Task: estimate the rev-vdW-DF2//r2SCAN+rVV10 result for butane adsorbed on α-cristobalite SiO2(101) with 4.9 single silanols per nm² (coverage 0.61 per nm², intact) (remark: the same calculation in r2SCAN+rVV10 missed its lab check).
Answer: energy of adsorption, negative when adsorption is favorable -0.31 eV

Q: What does rev-vdW-DF2//r2SCAN+rVV10 give for adsorbed atomic oxygen on the pristine α-Al2O3(0001) surface (coverage 0.73 per nm²) (remark: not checked against measurements)?
A: The energy of adsorption, negative when adsorption is favorable is -2.38 eV and the adsorption energy E_ads, with ½ E(O2) as the adsorbate reference is 0.70 eV.